First-principles data

We ran r²SCAN on Ag4Au4Al (space group Cm) (-1% biaxial strain in the (001) plane) and found that its V/N is 17 Å³ per atom.
When rhombohedral LuNdO2 (space group R-3m) is calculated with SevenNet-0 (machine-learned potential), the V/N is 15 Å³ per atom.
We ran PET-OMat-S (machine-learned potential) on tetragonal MnNi2Bi (space group P4/mmm) and found that its V/N is 15 Å³ per atom.
We ran EAM (force field) on rhombohedral Pt4Ag3 (space group R3) and found that its V/N is 15 Å³ per atom.
When HfPd (space group P4/nmm) is calculated with r²SCAN, the V/N is 18 Å³ per atom.
We ran r²SCAN on cubic GeC2N4 (space group Pn-3m) and found that its V/N is 23 Å³ per atom.
We ran r²SCAN on tetragonal Zr8Ni (space group I4/mmm) and found that its V/N is 21 Å³ per atom.
We ran r2SCAN+D3(BJ) on trigonal ZrSn3S5Te3 (space group P3m1) and found that its V/N is 26 Å³ per atom.
We ran SevenNet-0 (machine-learned potential) on trigonal Mo3CrAl2C2 (space group P3m1) and found that its V/N is 13 Å³ per atom.
When orthorhombic R-13 (space group Cmc21) (P = 2 GPa) is calculated with HSE06+D3, the V/N is 14 Å³ per atom.
When CuAl2SbSe2 (space group I-4m2) is calculated with MS-B86bl, the V/N is 25 Å³ per atom.
When VZrS2Se2 (space group C2/m) is calculated with BEEF-vdW, the V/N is 23 Å³ per atom.